Simulation summary

We ran MS-PBEl on TiCuB (No. 164) (remark: doubtful: the average over energy may be far from the value at the Fermi level itself, and can even change the other way) and found that its density of states within about 0.2 eV of the Fermi level is 0.447 states/eV per atom. We ran PBEsol on Pb$_{2}$Mo$_{2}$NO$_{5}$ (No. 123) and found that its density of states within about 0.2 eV of the Fermi level is 0.264 states/eV per atom, its shear modulus (Hill average) is 71.69 GPa, its Young's modulus (Hill average) is 193.0 GPa, its elastic constant C11 is 360.2 GPa, its elastic constant C12 is 151.4 GPa and its elastic constant C13 is 128.4 GPa.